Computed values

r2SCAN with spin–orbit coupling run on Li2Ba2TeO6 in R-3m finished: VB spin splitting = 0.00 meV, valence-band spin-splitting constant = 0.00 eV Å, SOC-induced conduction-band spin splitting = 0.00 meV, spin-splitting coefficient αCB = 0.00 eV Å
r2SCAN meta-GGA run on Pd4Au4In in I4/mmm finished: reflectance (λ = 450 nm) = 48 %, reflectance (λ = 550 nm) = 54 %, reflectance (λ = 633 nm) = 60 %, reflectance (λ = 650 nm) = 61 %
r2SCAN+U run on ZnVF6 in P-1 finished: average Bader volume per Zn atom = 8.4 Å^3, average Bader volume per V atom = 6.5 Å^3, average Bader volume per F atom = 13.9 Å^3
r2SCAN meta-GGA run on KIr2As2 in I4/mmm finished: per-atom electron population of the occupied As(4p) states = 3.6, mean energy of the filled arsenic 4p states measured from the Fermi level = -4.77 eV
r2SCAN meta-GGA run on Ba3Rh2Sn3 in Cmcm finished: abs. cross section per particle volume (small sphere in water, 400–700 nm) = 25 μm²/μm³, abs. cross section per particle volume (small sphere in water, 700–1350 nm) = 8.2 μm²/μm³
r2SCAN meta-GGA run on BaCu5AuP2 in P4/mmm finished: plasma frequency ωp = 4.19 eV, Fermi-surface rms average of vF = 7.21 ×10⁵ m/s, ρλ = 21.3 ×10⁻¹⁶ Ω m², lowest Drude plasma frequency = 3.61 eV, ωp,max = 4.45 eV, ρλ product along the best axis = 19.1 ×10⁻¹⁶ Ω m²
r2SCAN meta-GGA run on LaYPtZn in Amm2 finished: formation energy = -0.79 eV per atom
r2SCAN meta-GGA run on MgZrInAl in Pmmm (remark: metallic, and in good metals electrons carry most of the heat) finished: ratio of bulk modulus to shear modulus = 1.36, longitudinal speed of sound = 5.64 km/s, vt = 3.44 km/s, average sound velocity = 3.80 km/s, Debye temp. = 418 K, κph,min = 0.95 W m-1 K-1
r2SCAN meta-GGA run on MgAu6Zn6 in P6/mmm finished: plasma frequency ωp = 6.03 eV, Fermi-surface rms average of vF = 9.17 ×10⁵ m/s, ρλ = 13.5 ×10⁻¹⁶ Ω m², lowest Drude plasma frequency = 5.72 eV, ωp,max = 6.62 eV, ρλ product along the best axis = 12.5 ×10⁻¹⁶ Ω m²
r2SCAN meta-GGA run on SrCu5As3 in Cmcm finished: Im ε_inter at ħω = 3 eV = 14, Im ε_inter at ħω = 5 eV = 8.1
r2SCAN+rVV10 run on KZnPuS3 in Cmcm finished: magnetic polarization J = 0.39 T
r2SCAN+rVV10 run on RbLiRuCl6 in P312 finished: width of the fully spin-polarized energy window below the VBM = 0.59 eV, spin splitting between the conduction band edges = 1.47 eV